Simulation summary

With DD-RSH-CAM, we obtain for SmZrO2N (Pmn21) (remark: 4f levels left out) a calculated excess of the smallest direct bandgap over the fundamental bandgap at the DD-RSH-CAM level of 0.06 eV.

With DD-RSH-CAM with spin-orbit coupling, we obtain for IrSbS (Pmn21) a calculated excess of the smallest direct bandgap over the fundamental bandgap at the DD-RSH-CAM level of 0.46 eV.

With DD-RSH-CAM, we obtain for rhombohedral Tm3DyO6 (#146) (remark: 4f levels left out) a calculated excess of the smallest direct bandgap over the fundamental bandgap at the DD-RSH-CAM level of 0.10 eV.

With DD-RSH-CAM with spin-orbit coupling, we obtain for orthorhombic MoWO6 (#31) a calculated excess of the smallest direct bandgap over the fundamental bandgap at the DD-RSH-CAM level of 0.92 eV.